Crystal & Case & Method & Remark & Result \\
\hline
Au impurity at the bcc-Mo Σ13(431)[-111] STGB & A = 1.01 nm² per solute & GGA-PBEsol & the same calculation in r2SCAN missed its lab check & lowest segregation energy, referenced to a substitutional site in bulk Mo (negative values favour segregation) -0.72 eV \\
Bi at the Mo(110)/TiN(001) coincidence interface & solute on an Mo site 3.2 Å from the interface, one per 0.84 nm², 12:10 cell match, 26.2° rotation, TiN strain -1.9% and -4.1% & r2SCAN meta-GGA & not checked against measurements; an idealized interface, with no sites tried inside the TiN & solute segregation energy, referenced to a substitutional site in bulk Mo (negative values favour segregation) -1.21 eV \\